Computed values

compound & symmetry & method & band gap with spin-orbit coupling in HSE06 [eV] \\
\hline
BiScTe$_3$ & R3m, rhombohedral & HSE06 with spin-orbit coupling & 0.00 \\